Task: estimate the r2SCAN+U result for NaNi2O4 in P2/m (remark: the magnetic order is undecided).
Answer: magnetic moment per atom 0.14 μB per atom

Q: What does HSE06 give for K2SnTeO6 in #146?
A: The magnetic moment per atom is 0.00 μB per atom.

Task: estimate the r2SCAN result for Be4AlAsSe4 in #160.
Answer: magnetic moment per atom 0.00 μB per atom

Task: estimate the r2SCAN+D4 result for tetragonal AgI in P4/nmm.
Answer: magnetic moment per atom 0.00 μB per atom

Task: estimate the r2SCAN+U result for Nd2Mn2O7 in Cmc21 (remark: 4f moments left out).
Answer: magnetic moment per atom 0.00 μB per atom

Q: What does r2SCAN give for AlSiAs in #31?
A: The magnetic moment per atom is 0.00 μB per atom.

Q: What does r2SCAN give for Li2HfTiIr2GeSi in #160?
A: The magnetic moment per atom is 0.00 μB per atom.

Q: What does r2SCAN give for Ca2Mg(CO3)3 in C2221?
A: The magnetic moment per atom is 0.00 μB per atom.

Q: What does r2SCAN give for Re3H in #162?
A: The magnetic moment per atom is 0.00 μB per atom.

Q: What does r2SCAN give for stannite Ag2ZnSiSe4?
A: The magnetic moment per atom is 0.00 μB per atom.

Q: What does r2SCAN give for CaHf6TiCo6PtSb7As in R3m?
A: The magnetic moment per atom is 0.00 μB per atom.

Task: estimate the optB86b-vdW result for CsCuScTe3 in #63.
Answer: magnetic moment per atom 0.00 μB per atom

Task: estimate the r2SCAN result for Be3SiAs2Se2 in #26.
Answer: magnetic moment per atom 0.00 μB per atom

Q: What does r2SCAN give for Rb3Ca2VW2O12 in C2/c?
A: The magnetic moment per atom is 0.00 μB per atom.

Task: estimate the r2SCAN+rVV10 result for RbTlIn2Se4 in P4/nbm.
Answer: magnetic moment per atom 0.00 μB per atom

Task: estimate the r2SCAN result for MgRhIn in P-62m.
Answer: magnetic moment per atom 0.00 μB per atom

Task: estimate the r2SCAN result for Os2IrB6 in Pmmn.
Answer: magnetic moment per atom 0.00 μB per atom

Q: What does r2SCAN+rVV10 give for Sc3PbBiTe in P63mc?
A: The magnetic moment per atom is 0.00 μB per atom.

Task: estimate the r2SCAN+rVV10 result for LuSc2Se6 in #164.
Answer: magnetic moment per atom 0.00 μB per atom

Task: estimate the r2SCAN+U result for Cu2Pd3O8 in Pmn21.
Answer: magnetic moment per atom 0.00 μB per atom

Task: estimate the r2SCAN result for NaCa2ScO4 in #65.
Answer: magnetic moment per atom 0.00 μB per atom

Q: What does r2SCAN give for SrCuAl3 in #107?
A: The magnetic moment per atom is 0.00 μB per atom.

Q: What does r2SCAN+rVV10 give for BAsSe3 in C2/m?
A: The magnetic moment per atom is 0.00 μB per atom.

Q: What does r2SCAN give for GaSi3C3N in #6?
A: The magnetic moment per atom is 0.00 μB per atom.